Relaxed structures from a DFT study of interstitial Li at the As core of the Lomer edge dislocation in GaAs (F-43m)

They can include metastable forms and reference structures, such as a clean host or a free molecule. Learned potentials proposed many of the starting structures, and made any amorphous part.

The defect in the dipole's cell (As280Ga280Li, charge +1), relaxed in r2SCAN:
561
Lattice="19.9079 -20.1493 -2.0116 19.9108 20.1493 1.9971 0 0 16.0337" pbc="T T T"
Ga 19.949 -18.004 -0.006
As 22.043 -16.567 -0.008
As 18.074 -16.511 -0.006
Ga 20.434 -12.252 -0.007
Ga 24.424 -12.289 -0.01
Ga 16.541 -12.142 -0.006
Ga 12.629 -11.977 -0.005
As 26.509 -10.89 -0.01
As 18.529 -10.755 -0.006
As 22.449 -10.815 -0.008
As 10.615 -10.673 -0.004
As 14.636 -10.678 -0.006
Ga 8.633 -6.675 -0.003
Ga 12.596 -6.675 -0.005
Ga 16.494 -6.566 -0.006
Ga 20.361 -6.479 -0.007
Ga 24.366 -6.476 -0.016
Ga 32.602 -6.393 -0.014
As 10.614 -5.361 -0.004
As 6.728 -5.224 -0.003
As 14.502 -5.224 -0.005
As 18.352 -5.037 -0.007
As 22.314 -5.027 -0.006
As 26.352 -4.964 -0.019
As 34.702 -4.978 -0.009
As 30.536 -4.847 -0.015
Ga 9.398 -1.239 -0.004
Ga 11.832 -1.239 -0.003
Ga 5.554 -0.824 -0.001
Ga 15.673 -0.823 -0.006
Ga 1.544 -0.744 0
Ga 19.683 -0.741 -0.004
Ga 23.709 -0.672 0.017
Ga 37.331 -0.698 -0.009
Ga 27.807 -0.61 0
Ga 33.251 -0.594 0.017
Ga 28.469 -6.455 0.07
As 19.555 -19.406 1.997
Ga 18.289 -15.095 1.998
Ga 22.254 -15.144 1.996
As 20.327 -13.674 1.997
As 24.344 -13.74 1.995
As 16.474 -13.519 1.998
Ga 18.525 -9.362 1.998
Ga 22.447 -9.368 1.994
Ga 26.478 -9.411 1.998
Ga 10.615 -9.331 2
Ga 14.624 -9.333 1.998
As 8.606 -8.016 2.001
As 12.623 -8.016 1.999
As 16.575 -7.933 1.999
As 20.466 -7.9 1.997
As 24.46 -7.926 1.995
As 28.512 -7.908 2.045
Ga 10.615 -4.029 2
Ga 6.846 -3.864 2.001
Ga 14.384 -3.865 2
Ga 18.155 -3.626 1.997
Ga 22.122 -3.594 1.999
Ga 26.223 -3.505 2.001
Ga 34.839 -3.519 1.996
Ga 30.523 -3.341 1.999
As 8.791 -2.511 2
As 12.439 -2.513 2.001
As 5.121 -2.215 2.003
As 16.108 -2.214 1.998
As 20.044 -2.148 1.998
As 24.053 -2.117 1.998
As 36.996 -2.118 1.992
As 28.223 -2.014 1.999
As 32.833 -2.023 1.995
Ga 8.181 1.907 2.002
Ga 13.05 1.908 1.999
Ga 4.052 2.095 2.004
Ga 17.178 2.097 1.998
Ga 21.187 2.152 2.002
Ga 25.127 2.213 2
Ga 35.925 2.212 1.996
Ga 28.79 2.686 1.995
Ga 32.257 2.685 1.994
As 10.616 3.104 2.001
As 6.239 3.465 2.002
As 14.993 3.465 1.999
As 19.094 3.585 1.999
As 23.066 3.639 1.997
As 26.769 3.936 1.995
As 34.28 3.933 1.992
As 30.524 4.28 1.993
Ga 8.6 7.709 2.001
Ga 12.641 7.711 1.999
Ga 16.717 7.861 1.999
Ga 20.706 7.899 1.997
Ga 24.598 8.009 1.996
Ga 28.511 8.173 1.994
As 10.618 9.236 2
As 14.635 9.261 2.001
As 18.692 9.335 1.999
As 22.611 9.396 1.996
As 26.504 9.472 1.995
Ga 24.647 13.585 1.995
Ga 16.775 13.674 2.001
Ga 20.779 13.671 1.998
As 18.828 15.121 1.998
As 22.789 15.111 1.997
Ga 19.949 -18.004 4.001
As 22.042 -16.568 4
As 18.073 -16.512 4.001
Ga 24.424 -12.289 4.001
Ga 20.436 -12.25 4
Ga 16.542 -12.142 4.002
Ga 12.629 -11.977 4.004
As 26.507 -10.89 4.004
As 18.529 -10.755 4.002
As 22.451 -10.812 3.999
As 10.615 -10.672 4.004
As 14.636 -10.678 4.003
Ga 8.633 -6.675 4.005
Ga 12.596 -6.674 4.003
Ga 16.494 -6.565 4.003
Ga 20.361 -6.476 4.001
Ga 24.37 -6.467 4.001
Ga 28.469 -6.358 4.017
Ga 32.589 -6.376 3.999
As 10.614 -5.361 4.004
As 6.728 -5.224 4.005
As 14.502 -5.224 4.004
As 18.351 -5.038 4.001
As 22.313 -5.027 4
As 26.351 -4.971 3.999
As 34.699 -4.976 3.997
As 30.53 -4.848 3.996
Ga 9.398 -1.239 4.004
Ga 11.832 -1.239 4.005
Ga 5.553 -0.824 4.007
Ga 15.676 -0.823 4.002
Ga 1.542 -0.744 4.008
Ga 19.688 -0.741 4.002
Ga 23.724 -0.693 4.003
Ga 37.326 -0.697 3.997
Ga 27.815 -0.609 4.005
Ga 33.235 -0.615 4
As 7.749 0.528 4.006
As 13.481 0.528 4.003
As 3.677 0.693 4.008
As 17.553 0.694 4.001
As 21.583 0.745 4.001
As 25.619 0.82 4.001
As 35.431 0.818 3.995
As 29.281 1.349 3.998
As 31.768 1.345 3.997
Ga 10.618 4.628 4.005
Ga 6.4 4.906 4.006
Ga 14.834 4.907 4.003
Ga 18.886 5.008 4.003
Ga 22.851 5.056 4.002
Ga 26.679 5.31 3.999
Ga 34.37 5.307 3.997
Ga 30.525 5.581 3.997
As 8.581 6.21 4.006
As 12.653 6.21 4.005
As 16.796 6.41 4.004
As 20.814 6.477 4.002
As 24.665 6.632 3.999
As 28.516 6.839 3.998
As 32.535 6.838 3.996
Ga 10.64 10.728 4.008
Ga 14.652 10.75 4.004
Ga 18.694 10.779 4.003
Ga 22.615 10.789 4
Ga 26.516 10.817 3.999
As 16.683 12.217 4.005
As 20.674 12.249 4.002
As 24.565 12.217 3.999
As 12.637 12.272 4.007
Ga 22.985 16.523 4.001
Ga 19.018 16.551 4.003
As 21.096 18 4.001
As 19.555 -19.406 6.005
Ga 18.29 -15.094 6.004
Ga 22.253 -15.145 6.004
As 20.327 -13.672 6.004
As 24.343 -13.742 6.003
As 16.474 -13.519 6.007
Ga 18.525 -9.361 6.006
Ga 22.448 -9.368 6.004
Ga 26.494 -9.393 6.002
Ga 10.615 -9.331 6.009
Ga 14.624 -9.333 6.007
As 8.606 -8.016 6.01
As 12.623 -8.016 6.008
As 16.575 -7.933 6.007
As 20.467 -7.9 6.005
As 24.46 -7.928 6.003
As 28.511 -7.875 6.002
Ga 10.615 -4.029 6.008
Ga 6.846 -3.864 6.009
Ga 14.384 -3.864 6.008
Ga 18.155 -3.625 6.005
Ga 22.124 -3.594 6.004
Ga 26.216 -3.509 6.003
Ga 34.836 -3.518 6.001
Ga 30.53 -3.349 6.002
As 8.791 -2.511 6.008
As 12.439 -2.512 6.009
As 5.121 -2.215 6.011
As 16.108 -2.214 6.006
As 20.045 -2.148 6.005
As 24.053 -2.116 6.004
As 36.995 -2.118 5.999
As 28.222 -2.02 6.003
As 32.831 -2.022 6.001
Ga 8.181 1.907 6.01
Ga 13.051 1.908 6.007
Ga 4.052 2.096 6.012
Ga 17.18 2.097 6.005
Ga 21.19 2.148 6.005
Ga 25.127 2.212 6.004
Ga 35.923 2.208 5.999
Ga 28.791 2.687 6.002
Ga 32.258 2.684 6.001
As 10.617 3.104 6.009
As 6.239 3.465 6.011
As 14.993 3.465 6.007
As 19.097 3.583 6.006
As 23.067 3.638 6.005
As 26.769 3.936 6.003
As 34.281 3.933 6
As 30.526 4.28 6.001
Ga 8.6 7.713 6.01
Ga 12.64 7.712 6.01
Ga 16.715 7.864 6.007
Ga 20.706 7.9 6.005
Ga 24.598 8.01 6.004
Ga 28.511 8.173 6.002
As 10.62 9.236 6.014
As 14.633 9.263 6.009
As 18.691 9.335 6.007
As 22.611 9.396 6.004
As 26.504 9.472 6.003
Ga 24.647 13.585 6.004
Ga 16.772 13.679 6.008
Ga 20.778 13.672 6.006
As 18.827 15.121 6.007
As 22.788 15.111 6.005
Ga 19.949 -18.004 8.009
As 22.043 -16.567 8.008
As 18.075 -16.511 8.008
Ga 20.436 -12.25 8.009
Ga 24.424 -12.289 8.006
Ga 16.542 -12.142 8.011
Ga 12.629 -11.977 8.012
As 26.507 -10.89 8.001
As 18.529 -10.755 8.01
As 22.451 -10.812 8.008
As 10.615 -10.673 8.013
As 14.636 -10.678 8.011
Ga 8.633 -6.674 8.014
Ga 12.596 -6.674 8.011
Ga 16.494 -6.565 8.011
Ga 20.361 -6.476 8.008
Ga 24.37 -6.467 8.005
Ga 28.468 -6.359 7.988
Ga 32.589 -6.376 8.003
As 10.614 -5.361 8.013
As 6.728 -5.223 8.014
As 14.502 -5.224 8.012
As 18.351 -5.038 8.009
As 22.313 -5.027 8.007
As 26.351 -4.972 8.007
As 34.698 -4.976 8.004
As 30.53 -4.849 8.007
Ga 9.398 -1.239 8.012
Ga 11.832 -1.239 8.013
Ga 5.553 -0.824 8.015
Ga 15.676 -0.823 8.01
Ga 1.542 -0.744 8.016
Ga 19.688 -0.741 8.008
Ga 23.724 -0.693 8.005
Ga 37.326 -0.697 8.002
Ga 27.815 -0.609 8
Ga 33.235 -0.615 8.001
As 7.749 0.528 8.015
As 13.481 0.528 8.011
As 3.677 0.693 8.016
As 17.552 0.694 8.009
As 21.583 0.745 8.008
As 25.619 0.82 8.007
As 35.431 0.818 8.002
As 29.281 1.349 8.006
As 31.768 1.345 8.005
Ga 10.618 4.628 8.013
Ga 6.4 4.906 8.015
Ga 14.835 4.906 8.011
Ga 18.885 5.009 8.009
Ga 22.851 5.056 8.008
Ga 26.679 5.31 8.006
Ga 34.371 5.307 8.004
Ga 30.525 5.581 8.005
As 8.581 6.21 8.013
As 12.654 6.208 8.012
As 16.796 6.411 8.011
As 20.814 6.477 8.009
As 24.665 6.632 8.007
As 28.516 6.839 8.006
As 32.535 6.838 8.005
Ga 10.622 10.748 8.013
Ga 14.648 10.754 8.012
Ga 18.693 10.781 8.011
Ga 22.614 10.789 8.008
Ga 26.516 10.817 8.008
As 16.682 12.219 8.012
As 20.673 12.249 8.01
As 24.565 12.217 8.008
As 12.634 12.274 8.013
Ga 22.984 16.523 8.009
Ga 19.016 16.553 8.011
As 21.095 18 8.009
As 19.557 -19.405 10.013
Ga 18.289 -15.095 10.013
Ga 22.254 -15.144 10.013
As 20.326 -13.674 10.012
As 24.344 -13.74 10.011
As 16.475 -13.519 10.015
Ga 18.525 -9.362 10.014
Ga 22.447 -9.368 10.013
Ga 26.478 -9.411 10.007
Ga 10.615 -9.331 10.017
Ga 14.624 -9.333 10.015
As 8.606 -8.016 10.018
As 12.623 -8.016 10.016
As 16.575 -7.933 10.015
As 20.466 -7.9 10.012
As 24.46 -7.926 10.011
As 28.512 -7.907 9.96
Ga 10.615 -4.029 10.017
Ga 6.846 -3.864 10.018
Ga 14.384 -3.865 10.016
Ga 18.155 -3.626 10.013
Ga 22.122 -3.594 10.009
Ga 26.223 -3.505 10.004
Ga 34.839 -3.519 10.005
Ga 30.523 -3.343 10.005
As 8.791 -2.511 10.017
As 12.439 -2.512 10.017
As 5.121 -2.215 10.02
As 16.108 -2.214 10.014
As 20.044 -2.148 10.012
As 24.053 -2.117 10.009
As 36.996 -2.118 10.006
As 28.223 -2.015 10.006
As 32.833 -2.024 10.006
Ga 8.181 1.907 10.019
Ga 13.05 1.908 10.015
Ga 4.052 2.096 10.02
Ga 17.178 2.098 10.012
Ga 21.187 2.152 10.007
Ga 25.127 2.213 10.009
Ga 35.926 2.212 10.001
Ga 28.79 2.686 10.009
Ga 32.257 2.685 10.007
As 10.616 3.104 10.017
As 6.239 3.465 10.019
As 14.993 3.465 10.015
As 19.094 3.585 10.013
As 23.066 3.639 10.012
As 26.769 3.937 10.011
As 34.28 3.933 10.008
As 30.524 4.28 10.01
Ga 8.6 7.713 10.018
Ga 12.64 7.712 10.015
Ga 16.715 7.863 10.015
Ga 20.706 7.899 10.013
Ga 24.598 8.01 10.012
Ga 28.511 8.173 10.011
As 10.62 9.237 10.012
As 14.633 9.263 10.015
As 18.691 9.335 10.015
As 22.611 9.396 10.012
As 26.504 9.472 10.012
Ga 24.647 13.585 10.012
Ga 16.772 13.679 10.015
Ga 20.778 13.672 10.014
As 18.827 15.121 10.014
As 22.788 15.111 10.013
Ga 28.468 -6.455 11.937
Ga 19.949 -18.005 12.018
As 22.042 -16.567 12.017
As 18.074 -16.512 12.017
Ga 20.434 -12.252 12.017
Ga 24.424 -12.289 12.016
Ga 16.541 -12.142 12.019
Ga 12.629 -11.977 12.02
As 26.51 -10.889 12.015
As 18.529 -10.755 12.019
As 22.449 -10.815 12.015
As 10.615 -10.672 12.021
As 14.636 -10.678 12.019
Ga 8.634 -6.675 12.022
Ga 12.596 -6.674 12.02
Ga 16.494 -6.566 12.019
Ga 20.36 -6.479 12.016
Ga 24.367 -6.475 12.021
Ga 32.601 -6.393 12.016
As 10.614 -5.361 12.021
As 6.728 -5.224 12.022
As 14.502 -5.224 12.02
As 18.352 -5.037 12.018
As 22.313 -5.028 12.014
As 26.352 -4.963 12.025
As 34.701 -4.978 12.01
As 30.536 -4.847 12.019
Ga 9.398 -1.239 12.021
Ga 11.832 -1.239 12.021
Ga 5.554 -0.824 12.024
Ga 15.673 -0.823 12.018
Ga 1.544 -0.744 12.024
Ga 19.683 -0.741 12.014
Ga 23.71 -0.672 11.99
Ga 37.331 -0.698 12.008
Ga 27.807 -0.611 12.004
Ga 33.251 -0.594 11.984
As 7.749 0.528 12.023
As 13.48 0.529 12.019
As 3.678 0.693 12.025
As 17.55 0.694 12.017
As 21.573 0.752 12.013
As 25.617 0.824 12.016
As 35.44 0.824 12.007
As 29.277 1.347 12.015
As 31.765 1.347 12.013
Ga 10.618 4.628 12.021
Ga 6.4 4.906 12.023
Ga 14.834 4.907 12.019
Ga 18.886 5.008 12.017
Ga 22.851 5.056 12.016
Ga 26.679 5.31 12.015
Ga 34.371 5.307 12.012
Ga 30.525 5.581 12.014
As 8.581 6.21 12.021
As 12.653 6.21 12.02
As 16.796 6.41 12.019
As 20.814 6.477 12.018
As 24.664 6.632 12.016
As 28.516 6.839 12.015
As 32.535 6.838 12.013
Ga 10.64 10.729 12.018
Ga 14.652 10.751 12.02
Ga 18.694 10.779 12.019
Ga 22.615 10.789 12.017
Ga 26.516 10.817 12.016
As 16.683 12.217 12.018
As 20.674 12.249 12.018
As 24.565 12.217 12.016
As 12.636 12.272 12.018
Ga 22.985 16.523 12.017
Ga 19.018 16.551 12.018
As 21.096 18 12.017
As 19.557 -19.405 14.023
Ga 18.289 -15.096 14.022
Ga 22.253 -15.145 14.021
As 20.326 -13.674 14.021
As 24.344 -13.741 14.02
As 16.474 -13.519 14.023
Ga 18.524 -9.363 14.023
Ga 22.441 -9.375 14.02
Ga 26.482 -9.405 14.019
Ga 10.615 -9.331 14.025
Ga 14.623 -9.333 14.024
As 8.607 -8.016 14.026
As 12.623 -8.015 14.024
As 16.575 -7.933 14.023
As 20.465 -7.9 14.021
As 24.455 -7.936 14.019
As 28.511 -7.88 14.02
Li 28.409 -4.739 14.016
Ga 10.614 -4.029 14.025
Ga 6.847 -3.865 14.026
Ga 14.382 -3.865 14.025
Ga 18.148 -3.627 14.022
Ga 22.093 -3.608 14.02
Ga 34.873 -3.536 14.017
Ga 26.089 -3.429 14.021
Ga 30.71 -3.297 14.019
As 8.791 -2.511 14.025
As 12.438 -2.512 14.026
As 5.123 -2.215 14.028
As 16.103 -2.214 14.023
As 20.033 -2.145 14.022
As 23.982 -2.075 14.02
As 37.008 -2.115 14.016
As 28.218 -2.008 14.019
As 32.907 -1.984 14.017
Ga 8.181 1.907 14.027
Ga 13.05 1.908 14.024
Ga 4.052 2.095 14.029
Ga 17.178 2.097 14.022
Ga 21.188 2.152 14.021
Ga 25.125 2.214 14.021
Ga 35.924 2.212 14.015
Ga 28.79 2.687 14.019
Ga 32.258 2.684 14.018
As 10.616 3.104 14.025
As 6.239 3.465 14.027
As 14.993 3.465 14.024
As 19.095 3.585 14.022
As 23.066 3.64 14.022
As 26.768 3.936 14.019
As 34.28 3.934 14.017
As 30.525 4.28 14.018
Ga 8.6 7.709 14.026
Ga 12.641 7.711 14.025
Ga 16.717 7.861 14.023
Ga 20.706 7.899 14.022
Ga 24.598 8.01 14.02
Ga 28.511 8.173 14.019
As 10.618 9.237 14.025
As 14.635 9.261 14.023
As 18.692 9.335 14.023
As 22.611 9.396 14.021
As 26.504 9.472 14.02
Ga 24.647 13.585 14.02
Ga 16.775 13.674 14.022
Ga 20.779 13.671 14.022
As 18.828 15.121 14.023
As 22.789 15.111 14.021
As 7.749 0.528 16.032
As 13.48 0.529 16.028
As 3.678 0.693 16.033
As 17.55 0.694 16.027
As 21.573 0.753 16.029
As 25.616 0.824 16.026
As 35.441 0.824 16.023
As 29.277 1.346 16.022
As 31.765 1.348 16.022
Ga 10.618 4.627 16.03
Ga 6.4 4.905 16.032
Ga 14.835 4.906 16.028
Ga 18.886 5.008 16.027
Ga 22.851 5.056 16.027
Ga 26.679 5.31 16.024
Ga 34.37 5.307 16.022
Ga 30.525 5.58 16.023
As 8.581 6.209 16.03
As 12.653 6.209 16.029
As 16.797 6.41 16.028
As 20.814 6.477 16.027
As 24.665 6.632 16.024
As 28.516 6.839 16.023
As 32.535 6.838 16.021
Ga 10.636 10.736 16.029
Ga 14.658 10.744 16.029
Ga 18.695 10.779 16.028
Ga 22.615 10.789 16.025
Ga 26.516 10.817 16.024
As 16.684 12.217 16.028
As 20.674 12.249 16.026
As 24.565 12.217 16.024
As 12.642 12.265 16.029
Ga 19.025 16.55 16.027
Ga 22.987 16.522 16.026
As 21.099 18 16.026
